Calculated properties

substitutional Zn on Sc sites at the Σ5 (210)[001] STGB in L1₂ Al3Sc, number of solute atoms per unit GB area = 0.89 nm⁻²; RPBE (remark: not checked against measurements); most-stable-site segregation energy, bulk Al3Sc same-site reference, negative when bound -0.74 eV